DFT results

compound, space group, case, functional, remark, result
Bi₂Ag₂RbNa₃, "Pm, monoclinic", -, PET-OMat-S+D3(BJ) (machine-learned potential), without LO-TO splitting, top optical phonon 176 cm-1
Ga₄InAgTe₂S₂Se₄, "P2, monoclinic", -, SevenNet-0 (machine-learned potential), -, highest zone-centre vibration of the computed cell 257.7 cm⁻¹; energy of mixing from AgInGa4S4Se4 and AgInGa4Te4Se4 in the P-42m structure -3.28 meV/atom
AgAu3Br3I, Cm, -, HSE06, -, mean electron mass 0.69 m_e
TaHfNbC₃, "Imm2, orthorhombic", in the unit cell of VHfTaC₃, MS-B86bl, -, density of states within about 0.2 eV of the Fermi level 0.268 states/eV per atom
L12 AlPt₃, -, "[111] axis strained by -2.25%, remaining dimensions unchanged", HSE06, without LO-TO splitting, top optical phonon 239 cm-1
Mo₂CP, "P6₃/mmc, hexagonal", in the unit cell of V₂CP, PBEsol, doubtful, density of states within about 0.2 eV of the Fermi level 0.522 states/eV per atom
InTlS, "Cmcm, orthorhombic", -, LDA, -, density of states within about 0.2 eV of the Fermi level 0.163 states/eV per atom
TeS₂, "P3̄m1, trigonal", -, HSE06+D3, -, density 4.291 g/cm³; mean distance to the nearest neighbour 2.653 Å; lattice constant a 3.771 Å; lattice constant c 6.025 Å; shortest distance from Te to another atom 2.653 Å
Ti3Ru3BP2, P-62m, -, PET-OMat-S (machine-learned potential), -, elastic constant C44 118.5 GPa; Poisson's ratio (Hill average) 0.295; longitudinal speed of sound in a polycrystal 6.741 km/s; transverse speed of sound in a polycrystal 3.633 km/s; elastic Debye temperature 513.4 K
Sn₂Rh₂Ca, "Fmmm, orthorhombic", -, PBEsol+DMFT, -, largest lasting moment of a d shell in the paramagnet 0.039 μB; largest instantaneous moment of a d shell 1.136 μB; mass enhancement of the quasiparticles 1.068
CaLa2SnO6, R3, -, PBEsol+D3(BJ), -, hole mass (harmonic mean over directions) 1.422 m_e
CdNa₂OTe, "P4/mmm, tetragonal", -, SevenNet-0 (machine-learned potential), -, volume 20.1 Å³/atom